Computed values

PBEsol ΔSCF on r2SCAN+rVV10 geometries run on α-cristobalite SiO2(101) surface with 4.9 single silanol groups per nm², N atom (in a molecule with no bond to the surface; bonded to 3 C; accepting an H bond from O) of intact adsorbed NMe3, surface concentration Γ = 0.61 nm⁻² (remark: not checked against measurements) finished: core-level N 1s binding-energy shift (relative to N bonded to 3 C in gaseous NMe3) = 0.84 eV
HSE06 ΔSCF on r2SCAN geometries run on α-GaN, S at the N position, charge +1, atom: N with 4 Ga at 1.91 to 1.96 Å, 3.3 Å from the defect (remark: such values missed their lab check) finished: ΔBE(N 1s) vs. defect-free bulk = 0.48 eV
HSE06 ΔSCF on r2SCAN+rVV10 geometries run on β-Si3N4(0001) (6.0 NH2/nm², 6.0 NH/nm²), N atom (in Cl3H2NTa; bonded to 2 H and Ta) of the adsorbed product of the step N-TaCl4* + NH3 → N-TaCl3(NH2)* + HCl (earlier: TaCl5 binds at N-H and loses Cl as HCl), surface concentration Γ = 0.67 nm⁻² (remark: not checked against measurements; the product may have lower forms) finished: N 1s core-level shift with respect to N bound to 3 H atoms in gaseous NH3 = -4.01 eV
PBEsol ΔSCF on r2SCAN+rVV10 geometries run on bare Si(100) p(2×2) surface with tilted dimers, N atom (bonded to 2 C and Hf, and to Si of the surface; one of 2 alike) of intact adsorbed HfCp(NMe2)3, surface concentration Γ = 0.85 nm⁻² (remark: not checked against measurements; partly dissociated, with a bond stretched by over 18%) finished: ΔE_B(N 1s) relative to N bound to one Hf and 2 C in gaseous (C5H5)Hf[N(CH3)2]3 = 1.71 eV
r2SCAN ΔSCF on r2SCAN+rVV10 geometries run on hydroxylated monoclinic HfO2(-111), with 2.3 terminal OH and 2.3 bridging OH per nm², N atom (bonded to 2 N, and to Hf of the surface) of intact adsorbed benzotriazole, coverage 0.76 per nm² (remark: not checked against measurements) finished: core-level N 1s binding-energy shift (relative to N bonded to 2 N in gaseous benzotriazole) = -0.11 eV, initial-state part of the N 1s shift (relative to N bonded to 2 N in gaseous benzotriazole) = 1.21 eV, final-state (screening) part of the N 1s shift (relative to N bonded to 2 N in gaseous benzotriazole) = -1.32 eV